Calculated properties

Within r2SCAN+rVV10 with HSE06 band edges, an Ag antisite on the Cd site (AgCd) in stannite Ag2CdGeSe4 (No. 121) (at the defect's most favorable μ limit) is found to have a ΔEf(q = 0) with the Fermi energy at the VBM of 0.60 eV and a ΔEf(q = -1) with the Fermi energy at the VBM of 0.65 eV.

F on the S site (FS) in ordered GeSe0.875S0.125 (No. 2) (at the defect's most favorable μ limit) was studied in r2SCAN+rVV10 with HSE06 band edges, where its ΔEf(q = +1) with the Fermi energy at the VBM equals 0.60 eV, its ΔEf(q = 0) with the Fermi energy at the VBM equals 1.80 eV and its ΔEf(q = -1) with the Fermi energy at the VBM equals 2.47 eV.

Within r2SCAN with HSE06 band edges, a Sn vacancy (VSn) in Cu4SnP10 (No. 160) (at the defect's most favorable μ limit) (remark: further charges may be stable) is found to have a ΔEf(q = 0) with the Fermi energy at the VBM of 3.19 eV, a ΔEf(q = -1) with the Fermi energy at the VBM of 3.21 eV and a ΔEf(q = -2) with the Fermi energy at the VBM of 3.30 eV.

Within r2SCAN with HSE06 band edges, Nd on the Zn site (NdZn) in Zn2SiO4-II (at the defect's most favorable μ limit) is found to have a ΔEf(q = +1) with the Fermi energy at the VBM of -1.73 eV, a ΔEf(q = 0) with the Fermi energy at the VBM of 2.94 eV and a ΔEf(q = -1) with the Fermi energy at the VBM of 8.19 eV.

F on the O site (FO) in Rb2Li14Pb3O14 (No. 71) (defect at 8m (0.29, 0, 0.25), formation energy minimized over allowed chemical potentials) was studied in r2SCAN with HSE06 band edges (remark: further charges may be stable), where its ΔEf(q = +1) with the Fermi energy at the VBM equals -1.43 eV and its ΔEf(q = -1) with the Fermi energy at the VBM equals 4.17 eV.

Within r2SCAN with HSE06 band edges, a Ta vacancy (VTa) in half-Heusler TaCoSn (No. 216) (at the defect's most favorable μ limit) is found to have a ΔEf(q = -1) with the Fermi energy at the VBM of 3.82 eV, a ΔEf(q = -2) with the Fermi energy at the VBM of 4.69 eV and a ΔEf(q = -3) with the Fermi energy at the VBM of 5.97 eV.

Tb on Sr's site in BaSr3F8 (Pm-3m) (in the growth that favours it most) was studied in r2SCAN with HSE06 band edges (remark: further charges may be stable), where its ΔEf(q = +1) with the Fermi energy at the VBM equals -6.92 eV, its ΔEf(q = -2) with the Fermi energy at the VBM equals 18.35 eV and its ΔEf(q = -3) with the Fermi energy at the VBM equals 27.41 eV.

Within r2SCAN with HSE06 band edges, Fe on the Sn site (FeSn) in kesterite-type Cu2ZnSnSe4 (at the defect's most favorable μ limit) (remark: further charges may be stable) is found to have a ΔEf(q = -1) with the Fermi energy at the VBM of 1.05 eV and a ΔEf(q = -2) with the Fermi energy at the VBM of 2.37 eV.